Compound & Space group & Theory & Effective density of valence states at 300 K [per cm³] & Distance to the next valence band of its spin [eV] & Distance to the valence top of the other spin [eV] \\
\hline
Cl$_3$W & P1 & r2SCAN+U+rVV10 & 8.7e+19 & 0.16 & 0.08 \\